Calculated properties

According to r2SCAN+rVV10, an MFM capacitor at V = 0 (film: Pca21 Hf0.5Zr0.5O2 (001), both electrodes: W (110)) (8 cation planes thick, ordered alloy, bcc W strained to fit the film, single domain, polarization counted from cubic fluorite, with Si in place of all the outermost cations at its top interface) (remark: not checked against measurements; an interface reacted) has a difference between the polarities in the two interfaces' mean electron barrier (polarized up minus down) of -0.50 eV, an energy difference between the polarities (polarized up minus down) of 0.18 J/m² and a voltage on the top electrode that makes both polarities equally stable (to first order) of -0.17 V.
At the TASK on r2SCAN+rVV10 geometries level, a shorted capacitor of wurtzite Al0.67Sc0.33N (0001) on Pt(111) and under Al(111) (8 cation planes thick, ordered alloy with zigzag chains of the rarer cation, fcc Pt and fcc Al strained to fit the film, abrupt single-domain model) (remark: not checked against measurements; an electrode reconstructed) shows a difference between the polarities in the two interfaces' mean electron barrier (polarized up minus down) of -0.27 eV.